Relaxed structures from a DFT study of interstitial O at the 1/2⟨110⟩ 60° dislocation in Ir (Fm-3m)

They can include metastable forms and reference structures, such as a clean host or a free molecule. Learned potentials proposed many of the starting structures, and made any amorphous part.

The defect in the dipole's cell (Ir630O), relaxed in PBEsol with the first 420 atoms held:
631
Lattice="41.2196 0 -0.6772 1.2199 26.5685 0.7014 0 0 8.1259" pbc="T T T"
Ir 24.336 1.26 -0.314
Ir 26.027 3.374 -0.24
Ir 27.737 5.492 -0.171
Ir 22.82 5.698 -0.175
Ir 40.429 3.069 -0.131
Ir 37.247 5.254 -0.142
Ir 34.148 7.5 -0.118
Ir 38.822 7.468 -0.115
Ir 29.502 7.641 -0.119
Ir 24.94 7.872 -0.109
Ir 20.484 8.04 -0.073
Ir 35.735 9.694 -0.085
Ir 40.367 9.702 -0.11
Ir 31.114 9.81 -0.072
Ir 26.536 10.019 -0.053
Ir 16.011 7.983 0.024
Ir 21.998 10.23 -0.01
Ir 28.119 12.183 -0.007
Ir 23.564 12.403 0.025
Ir 17.475 10.246 0.074
Ir 19.005 12.484 0.07
Ir 25.146 14.57 0.064
Ir 15.953 14.682 0.139
Ir 20.551 14.695 0.09
Ir 22.118 16.889 0.12
Ir 12.946 10.178 0.213
Ir 14.444 12.432 0.158
Ir 11.351 14.57 0.23
Ir 11.497 7.925 0.259
Ir 9.859 12.287 0.304
Ir 23.893 25.694 0.313
Ir 8.376 9.992 0.387
Ir 5.27 12.09 0.448
Ir 6.76 14.384 0.36
Ir 3.665 16.476 0.445
Ir 2.274 7.549 0.544
Ir 6.922 7.704 0.468
Ir 3.773 9.811 0.503
Ir 2.172 14.21 0.516
Ir 2.463 0.949 0.604
Ir 3.997 3.19 0.607
Ir 0.762 5.301 0.563
Ir 5.506 5.436 0.586
Ir 0.671 11.952 0.553
Ir 7.292 1.122 0.678
Ir 8.803 3.365 0.669
Ir 10.305 5.602 0.677
Ir 12.145 1.304 0.775
Ir 17.028 1.386 0.948
Ir 13.699 3.519 0.879
Ir 21.9 1.357 1.022
Ir 18.641 3.585 1.041
Ir 23.597 3.489 1.104
Ir 15.245 5.711 1.092
Ir 39.614 5.263 1.228
Ir 30.131 5.398 1.186
Ir 25.317 5.599 1.183
Ir 20.22 5.746 1.175
Ir 36.484 7.469 1.239
Ir 41.159 7.496 1.235
Ir 31.819 7.558 1.235
Ir 27.206 7.746 1.238
Ir 18.258 8.008 1.315
Ir 22.705 7.995 1.259
Ir 33.421 9.737 1.276
Ir 38.051 9.682 1.26
Ir 28.818 9.905 1.289
Ir 24.265 10.141 1.319
Ir 3.972 20.985 1.343
Ir 19.733 10.259 1.379
Ir 25.842 12.299 1.363
Ir 21.284 12.469 1.398
Ir 22.851 14.649 1.43
Ir 5.482 23.209 1.39
Ir 6.988 25.452 1.382
Ir 13.752 7.978 1.495
Ir 15.216 10.219 1.49
Ir 16.726 12.467 1.462
Ir 13.652 14.636 1.533
Ir 18.251 14.704 1.465
Ir 15.171 16.891 1.512
Ir 19.802 16.921 1.481
Ir 12.038 19.034 1.535
Ir 16.707 19.131 1.51
Ir 21.382 19.122 1.511
Ir 8.789 21.141 1.481
Ir 13.537 21.285 1.504
Ir 18.272 21.353 1.531
Ir 10.291 23.387 1.456
Ir 15.081 23.522 1.514
Ir 11.82 25.629 1.454
Ir 12.154 12.372 1.579
Ir 9.054 14.484 1.645
Ir 10.546 16.768 1.584
Ir 7.398 18.868 1.626
Ir 23.007 21.306 1.554
Ir 19.867 23.557 1.579
Ir 16.652 25.742 1.564
Ir 21.483 25.749 1.647
Ir 9.222 7.81 1.74
Ir 10.664 10.097 1.656
Ir 7.565 12.187 1.735
Ir 5.95 16.577 1.71
Ir 6.079 9.893 1.807
Ir 4.466 14.286 1.794
Ir 1.602 3.119 1.934
Ir 3.131 5.362 1.928
Ir 4.603 7.618 1.871
Ir 1.461 9.747 1.895
Ir 2.972 12.011 1.86
Ir 4.875 1.031 1.997
Ir 6.399 3.274 1.99
Ir 7.892 5.521 1.958
Ir 9.719 1.218 2.072
Ir 11.224 3.461 2.081
Ir 14.583 1.353 2.225
Ir 19.468 1.397 2.347
Ir 16.165 3.555 2.34
Ir 12.782 5.647 2.277
Ir 24.336 1.26 2.395
Ir 21.138 3.581 2.435
Ir 26.027 3.374 2.469
Ir 27.737 5.492 2.538
Ir 17.706 5.741 2.507
Ir 22.82 5.698 2.534
Ir 40.429 3.069 2.577
Ir 37.247 5.254 2.567
Ir 34.148 7.5 2.59
Ir 38.822 7.468 2.594
Ir 29.502 7.641 2.589
Ir 24.94 7.872 2.6
Ir 20.484 8.04 2.636
Ir 35.735 9.694 2.624
Ir 40.367 9.702 2.598
Ir 31.114 9.81 2.636
Ir 16.011 7.983 2.732
Ir 26.536 10.019 2.656
Ir 21.998 10.23 2.698
Ir 28.119 12.183 2.702
Ir 23.564 12.403 2.733
Ir 4.559 25.355 2.693
Ir 17.475 10.246 2.783
Ir 19.005 12.484 2.778
Ir 25.146 14.57 2.772
Ir 15.953 14.682 2.848
Ir 20.551 14.695 2.799
Ir 17.486 16.921 2.847
Ir 22.118 16.889 2.828
Ir 6.395 21.055 2.807
Ir 11.166 21.22 2.848
Ir 7.888 23.301 2.78
Ir 12.688 23.464 2.837
Ir 9.407 25.544 2.772
Ir 12.946 10.178 2.922
Ir 14.444 12.432 2.867
Ir 11.351 14.57 2.938
Ir 12.857 16.839 2.896
Ir 9.711 18.96 2.923
Ir 14.371 19.093 2.871
Ir 19.045 19.142 2.863
Ir 15.905 21.333 2.87
Ir 20.639 21.343 2.898
Ir 17.475 23.554 2.904
Ir 14.233 25.7 2.857
Ir 11.497 7.925 2.968
Ir 9.859 12.287 3.013
Ir 8.244 16.68 2.993
Ir 22.258 23.529 2.953
Ir 23.893 25.694 3.022
Ir 19.07 25.762 2.969
Ir 8.376 9.992 3.096
Ir 6.76 14.384 3.069
Ir 5.106 18.754 3.079
Ir 6.922 7.704 3.177
Ir 3.773 9.811 3.212
Ir 5.27 12.09 3.156
Ir 2.172 14.21 3.225
Ir 3.665 16.476 3.154
Ir 2.463 0.949 3.312
Ir 3.997 3.19 3.316
Ir 0.762 5.301 3.272
Ir 5.506 5.436 3.295
Ir 2.274 7.549 3.253
Ir 0.671 11.952 3.262
Ir 7.292 1.122 3.386
Ir 8.803 3.365 3.377
Ir 10.305 5.602 3.386
Ir 12.145 1.304 3.484
Ir 13.699 3.519 3.587
Ir 17.028 1.386 3.657
Ir 21.9 1.357 3.731
Ir 18.641 3.585 3.749
Ir 23.597 3.489 3.813
Ir 15.245 5.711 3.801
Ir 39.614 5.263 3.937
Ir 30.131 5.398 3.894
Ir 25.317 5.599 3.892
Ir 20.22 5.746 3.883
Ir 36.484 7.469 3.947
Ir 41.159 7.496 3.944
Ir 31.819 7.558 3.943
Ir 27.206 7.746 3.947
Ir 18.258 8.008 4.023
Ir 22.705 7.995 3.968
Ir 33.421 9.737 3.985
Ir 38.051 9.682 3.968
Ir 28.818 9.905 3.998
Ir 24.265 10.141 4.028
Ir 19.733 10.259 4.088
Ir 25.842 12.299 4.071
Ir 21.284 12.469 4.106
Ir 22.851 14.649 4.139
Ir 3.972 20.985 4.051
Ir 5.482 23.209 4.098
Ir 6.988 25.452 4.091
Ir 13.752 7.978 4.203
Ir 15.216 10.219 4.199
Ir 16.726 12.467 4.17
Ir 13.652 14.636 4.241
Ir 18.251 14.704 4.174
Ir 15.171 16.891 4.221
Ir 19.802 16.921 4.19
Ir 12.038 19.034 4.244
Ir 16.707 19.132 4.218
Ir 21.382 19.122 4.219
Ir 8.789 21.141 4.19
Ir 13.537 21.285 4.213
Ir 18.272 21.353 4.239
Ir 10.291 23.387 4.164
Ir 15.081 23.522 4.222
Ir 11.82 25.629 4.163
Ir 12.154 12.372 4.288
Ir 10.546 16.768 4.292
Ir 7.398 18.868 4.335
Ir 23.007 21.306 4.263
Ir 19.867 23.557 4.287
Ir 16.652 25.742 4.273
Ir 9.222 7.81 4.449
Ir 10.664 10.097 4.365
Ir 7.565 12.187 4.444
Ir 9.054 14.484 4.353
Ir 5.95 16.577 4.419
Ir 21.483 25.749 4.355
Ir 6.079 9.893 4.516
Ir 4.466 14.286 4.503
Ir 1.602 3.119 4.642
Ir 3.131 5.362 4.637
Ir 4.603 7.618 4.579
Ir 1.461 9.747 4.604
Ir 2.972 12.011 4.569
Ir 4.875 1.031 4.705
Ir 6.399 3.274 4.699
Ir 7.892 5.521 4.667
Ir 9.719 1.218 4.78
Ir 11.224 3.461 4.79
Ir 14.583 1.353 4.933
Ir 16.165 3.555 5.048
Ir 12.782 5.647 4.985
Ir 24.336 1.26 5.103
Ir 19.468 1.397 5.056
Ir 21.138 3.581 5.144
Ir 26.027 3.374 5.178
Ir 27.737 5.492 5.246
Ir 17.706 5.741 5.216
Ir 22.82 5.698 5.243
Ir 40.429 3.069 5.286
Ir 37.247 5.254 5.275
Ir 34.148 7.5 5.299
Ir 38.822 7.468 5.302
Ir 29.502 7.641 5.298
Ir 24.94 7.872 5.308
Ir 20.484 8.04 5.344
Ir 35.735 9.694 5.333
Ir 40.367 9.702 5.307
Ir 31.114 9.81 5.345
Ir 16.011 7.983 5.441
Ir 26.536 10.019 5.365
Ir 21.998 10.23 5.407
Ir 28.119 12.183 5.411
Ir 23.564 12.403 5.442
Ir 4.559 25.355 5.402
Ir 17.475 10.246 5.492
Ir 19.005 12.484 5.487
Ir 25.146 14.57 5.481
Ir 20.551 14.695 5.508
Ir 22.118 16.889 5.537
Ir 6.395 21.055 5.516
Ir 7.888 23.301 5.489
Ir 12.688 23.464 5.546
Ir 9.407 25.544 5.481
Ir 12.946 10.178 5.63
Ir 14.444 12.432 5.576
Ir 11.351 14.57 5.647
Ir 15.953 14.682 5.556
Ir 12.857 16.839 5.605
Ir 17.486 16.921 5.556
Ir 9.711 18.96 5.631
Ir 14.371 19.093 5.58
Ir 19.045 19.142 5.572
Ir 11.166 21.22 5.557
Ir 15.905 21.333 5.579
Ir 20.639 21.343 5.607
Ir 17.475 23.554 5.613
Ir 14.233 25.7 5.565
Ir 11.497 7.925 5.676
Ir 9.859 12.287 5.722
Ir 8.244 16.68 5.702
Ir 22.258 23.529 5.662
Ir 23.893 25.694 5.73
Ir 19.07 25.762 5.678
Ir 8.376 9.992 5.804
Ir 6.76 14.384 5.778
Ir 5.106 18.754 5.788
Ir 6.922 7.704 5.885
Ir 3.773 9.811 5.921
Ir 5.27 12.09 5.865
Ir 2.172 14.21 5.933
Ir 3.665 16.476 5.862
Ir 2.463 0.949 6.021
Ir 3.997 3.19 6.024
Ir 0.762 5.301 5.981
Ir 5.506 5.436 6.003
Ir 2.274 7.549 5.961
Ir 0.671 11.952 5.971
Ir 7.292 1.122 6.095
Ir 8.803 3.365 6.086
Ir 10.305 5.602 6.094
Ir 12.145 1.304 6.192
Ir 13.699 3.519 6.296
Ir 17.028 1.386 6.366
Ir 21.9 1.357 6.439
Ir 23.597 3.489 6.521
Ir 18.641 3.585 6.458
Ir 15.245 5.711 6.509
Ir 39.614 5.263 6.645
Ir 30.131 5.398 6.603
Ir 25.317 5.599 6.6
Ir 20.22 5.746 6.592
Ir 36.484 7.469 6.656
Ir 41.159 7.496 6.652
Ir 31.819 7.558 6.652
Ir 27.206 7.746 6.655
Ir 18.258 8.008 6.732
Ir 22.705 7.995 6.677
Ir 33.421 9.737 6.694
Ir 38.051 9.682 6.677
Ir 28.818 9.905 6.707
Ir 24.265 10.141 6.737
Ir 19.733 10.259 6.796
Ir 25.842 12.299 6.78
Ir 21.284 12.469 6.815
Ir 22.851 14.649 6.848
Ir 3.972 20.985 6.76
Ir 5.482 23.209 6.807
Ir 6.988 25.452 6.799
Ir 13.752 7.978 6.912
Ir 15.216 10.219 6.908
Ir 16.726 12.467 6.879
Ir 18.251 14.704 6.882
Ir 15.171 16.891 6.929
Ir 19.802 16.921 6.899
Ir 16.707 19.132 6.927
Ir 21.382 19.122 6.928
Ir 8.789 21.141 6.899
Ir 13.537 21.285 6.922
Ir 18.272 21.353 6.948
Ir 10.291 23.387 6.873
Ir 15.081 23.522 6.931
Ir 11.82 25.629 6.871
Ir 12.154 12.372 6.997
Ir 13.652 14.636 6.95
Ir 10.546 16.768 7.001
Ir 7.398 18.868 7.043
Ir 12.038 19.034 6.952
Ir 23.007 21.306 6.971
Ir 19.867 23.557 6.996
Ir 16.652 25.742 6.982
Ir 10.664 10.097 7.074
Ir 9.054 14.484 7.062
Ir 5.95 16.577 7.128
Ir 21.483 25.749 7.064
Ir 9.222 7.81 7.158
Ir 6.079 9.893 7.224
Ir 7.565 12.187 7.153
Ir 4.466 14.286 7.211
Ir 3.131 5.362 7.346
Ir 4.603 7.618 7.288
Ir 1.461 9.747 7.313
Ir 2.972 12.011 7.277
Ir 4.875 1.031 7.414
Ir 1.602 3.119 7.351
Ir 6.399 3.274 7.407
Ir 7.892 5.521 7.376
Ir 9.719 1.218 7.489
Ir 11.224 3.461 7.498
Ir 14.583 1.353 7.642
Ir 12.782 5.647 7.694
Ir 19.468 1.397 7.765
Ir 16.165 3.555 7.757
Ir 21.138 3.581 7.852
Ir 17.706 5.741 7.925
Ir 4.559 25.355 8.11
Ir 6.395 21.055 8.225
Ir 7.888 23.301 8.198
Ir 9.407 25.544 8.19
Ir 12.857 16.839 8.313
Ir 17.486 16.921 8.265
Ir 9.711 18.96 8.34
Ir 14.371 19.093 8.289
Ir 19.045 19.142 8.28
Ir 11.166 21.22 8.266
Ir 15.905 21.333 8.287
Ir 20.639 21.343 8.316
Ir 12.688 23.464 8.254
Ir 17.475 23.554 8.321
Ir 14.233 25.7 8.274
Ir 8.244 16.68 8.411
Ir 22.258 23.529 8.371
Ir 19.07 25.762 8.387
Ir 5.106 18.754 8.497
Ir 29.186 1.044 -0.288
Ir 34.023 0.863 -0.249
Ir 38.863 0.862 -0.176
Ir 35.647 3.053 -0.184
Ir 30.856 3.166 -0.22
Ir 32.511 5.319 -0.16
Ir 37.293 11.896 -0.066
Ir 38.824 14.129 -0.059
Ir 40.339 16.371 -0.082
Ir 41.81 18.613 -0.074
Ir 32.691 11.982 -0.033
Ir 34.264 14.149 -0.001
Ir 29.706 14.352 0.035
Ir 35.826 16.315 0.017
Ir 31.278 16.498 0.076
Ir 26.723 16.737 0.106
Ir 32.863 18.647 0.137
Ir 37.319 18.593 0.065
Ir 35.63 20.738 0.105
Ir 28.329 18.898 0.152
Ir 23.71 19.071 0.159
Ir 30.053 21.047 0.194
Ir 25.357 21.24 0.205
Ir 40.331 20.885 0.306
Ir 31.885 23.152 0.287
Ir 27.037 23.384 0.269
Ir 28.722 25.504 0.338
Ir 36.921 23.025 0.373
Ir 33.566 25.292 0.371
Ir 41.826 23.089 0.505
Ir 38.509 25.23 0.45
Ir 31.604 0.946 1.084
Ir 36.445 0.851 1.135
Ir 26.764 1.154 1.053
Ir 28.447 3.267 1.124
Ir 33.257 3.089 1.151
Ir 38.041 3.056 1.195
Ir 34.879 5.27 1.203
Ir 34.991 11.921 1.307
Ir 39.591 11.913 1.264
Ir 30.399 12.069 1.333
Ir 36.549 14.109 1.331
Ir 41.104 14.157 1.251
Ir 38.078 16.356 1.329
Ir 2.145 25.291 1.279
Ir 31.983 14.235 1.373
Ir 27.425 14.457 1.404
Ir 33.552 16.395 1.407
Ir 29.003 16.625 1.448
Ir 35.098 18.526 1.448
Ir 39.56 18.603 1.38
Ir 24.425 16.825 1.467
Ir 30.604 18.778 1.502
Ir 26.029 18.997 1.513
Ir 32.268 20.829 1.558
Ir 37.946 20.863 1.598
Ir 27.707 21.152 1.565
O 34.219 21.258 1.567
Ir 29.442 23.283 1.63
Ir 24.644 23.47 1.613
Ir 34.383 23.23 1.699
Ir 31.144 25.386 1.707
Ir 26.306 25.608 1.683
Ir 2.839 18.651 1.846
Ir 39.387 23.066 1.779
Ir 36.093 25.223 1.772
Ir 0.059 0.898 1.912
Ir 1.387 16.405 1.881
Ir 40.941 25.255 1.874
Ir 29.185 1.043 2.42
Ir 34.026 0.863 2.464
Ir 38.861 0.863 2.535
Ir 35.647 3.053 2.525
Ir 30.859 3.163 2.491
Ir 32.51 5.319 2.549
Ir 1.498 20.934 2.473
Ir 37.293 11.895 2.643
Ir 40.339 16.369 2.626
Ir 41.809 18.607 2.636
Ir 32.691 11.982 2.676
Ir 38.824 14.129 2.651
Ir 34.264 14.15 2.708
Ir 29.706 14.351 2.744
Ir 35.823 16.331 2.729
Ir 3.052 23.123 2.67
Ir 31.278 16.495 2.785
Ir 26.723 16.737 2.815
Ir 32.865 18.637 2.833
Ir 37.312 18.604 2.802
Ir 28.329 18.899 2.865
Ir 23.71 19.072 2.867
Ir 30.055 21.053 2.938
Ir 25.357 21.241 2.917
Ir 35.617 20.764 2.989
Ir 40.311 20.885 3.022
Ir 31.892 23.16 2.99
Ir 27.039 23.384 2.978
Ir 28.722 25.504 3.05
Ir 36.947 23.034 3.101
Ir 33.577 25.297 3.098
Ir 41.825 23.083 3.218
Ir 38.509 25.232 3.166
Ir 36.432 0.836 3.846
Ir 31.612 0.94 3.801
Ir 26.762 1.155 3.762
Ir 28.449 3.265 3.833
Ir 38.034 3.047 3.904
Ir 33.254 3.091 3.86
Ir 34.88 5.272 3.912
Ir 34.992 11.92 4.015
Ir 39.591 11.911 3.972
Ir 30.399 12.069 4.042
Ir 36.546 14.116 4.039
Ir 41.105 14.155 3.959
Ir 38.081 16.347 4.034
Ir 2.143 25.289 3.99
Ir 31.982 14.236 4.082
Ir 27.428 14.463 4.112
Ir 33.551 16.393 4.119
Ir 39.556 18.604 4.091
Ir 29.01 16.632 4.158
Ir 24.424 16.825 4.176
Ir 35.081 18.533 4.171
Ir 30.62 18.791 4.212
Ir 26.028 18.999 4.222
Ir 32.449 20.923 4.269
Ir 37.901 20.852 4.323
Ir 27.716 21.153 4.28
Ir 29.447 23.284 4.339
Ir 24.645 23.471 4.322
Ir 34.342 23.033 4.37
Ir 31.152 25.391 4.416
Ir 26.303 25.609 4.392
Ir 39.368 23.044 4.499
Ir 36.036 25.19 4.476
Ir 0.056 0.895 4.621
Ir 1.387 16.404 4.589
Ir 2.841 18.65 4.552
Ir 40.93 25.248 4.583
Ir 29.191 1.042 5.129
Ir 38.843 0.848 5.241
Ir 34.028 0.859 5.17
Ir 35.644 3.053 5.233
Ir 30.852 3.179 5.199
Ir 1.551 20.937 5.185
Ir 32.512 5.32 5.258
Ir 40.339 16.368 5.335
Ir 41.809 18.611 5.342
Ir 37.293 11.894 5.351
Ir 32.69 11.981 5.384
Ir 34.264 14.145 5.416
Ir 38.826 14.124 5.357
Ir 35.823 16.335 5.434
Ir 3.066 23.129 5.38
Ir 29.706 14.35 5.452
Ir 31.285 16.514 5.494
Ir 26.723 16.737 5.523
Ir 37.31 18.599 5.504
Ir 32.877 18.674 5.552
Ir 28.329 18.897 5.571
Ir 23.709 19.07 5.576
Ir 34.863 20.799 5.616
Ir 30.071 21.051 5.629
Ir 25.347 21.241 5.624
Ir 40.362 20.88 5.723
Ir 31.898 23.16 5.704
Ir 27.041 23.386 5.687
Ir 36.78 22.925 5.776
Ir 33.604 25.261 5.803
Ir 28.73 25.503 5.757
Ir 41.83 23.086 5.923
Ir 38.466 25.189 5.872
Ir 31.613 0.939 6.497
Ir 26.762 1.155 6.471
Ir 28.448 3.266 6.54
Ir 36.427 0.835 6.55
Ir 38.033 3.046 6.611
Ir 33.254 3.091 6.567
Ir 34.88 5.272 6.62
Ir 34.992 11.919 6.724
Ir 39.59 11.912 6.681
Ir 36.546 14.116 6.745
Ir 41.105 14.155 6.668
Ir 38.082 16.344 6.744
Ir 2.149 25.291 6.697
Ir 30.399 12.069 6.751
Ir 31.982 14.238 6.789
Ir 27.428 14.464 6.822
Ir 33.55 16.39 6.825
Ir 39.56 18.604 6.79
Ir 29.009 16.631 6.864
Ir 24.424 16.825 6.884
Ir 35.088 18.513 6.876
Ir 30.619 18.789 6.916
Ir 26.028 18.998 6.93
Ir 32.453 20.917 6.981
Ir 37.951 20.854 7.011
Ir 27.716 21.152 6.974
Ir 29.447 23.283 7.048
Ir 24.645 23.471 7.03
Ir 34.374 22.982 7.123
Ir 31.154 25.388 7.125
Ir 26.304 25.609 7.1
Ir 39.402 23.054 7.193
Ir 36.03 25.19 7.188
Ir 0.06 0.898 7.328
Ir 1.387 16.405 7.298
Ir 2.84 18.651 7.262
Ir 40.941 25.256 7.289
Ir 1.544 20.941 7.901
Ir 3.067 23.13 8.09
